Calculations on Mg on Ga's site with added H near the interface of amorphous SiO₂ on amorphous InGaZnO₄ (model 2) (in the amorphous InGaZnO₄, 3.9 Å away from interface 1) with r²SCAN (remark: one site in one model; one charge is only metastable; the glass itself may hold the carrier; the same calculation in HSE06 missed its lab check) yield a trap energy E_T − E_V for the +1/0 transition, with respect to the a-InGaZnO₄ valence band of -0.30 eV.